Calculations on AlAg₂ (I4/mmm) with optB88-vdW yield a cell volume per atom of 16.8 Å3/atom.